First-principles data

Q: What does r2SCAN+rVV10//rev-vdW-DF2 give for the reaction Ni(dmap)2* + H* → Ni(dmap)* + Hdmap* on Ni(111) (Hdmap: 1-dimethylamino-2-propanol, dmap: 1-dimethylamino-2-propoxide) (remark: this method puts whole depositions too far uphill)?
A: The reaction energy for separately adsorbed reactants and products is 0.66 eV.

Q: What does a collision-limit estimate on ωB97M(2)//PBE0-D3(BJ) give for the gas-phase reaction [Ta(OH)5]2 → 2 Ta(OH)5 (remark: not checked against measurements)?
A: The log10 k∞ (s⁻¹), upper bound, 200 °C is 4.1, the log10 k∞ (s⁻¹), upper bound, 300 °C is 7.2 and the log10 k∞ (s⁻¹), upper bound, 400 °C is 9.3.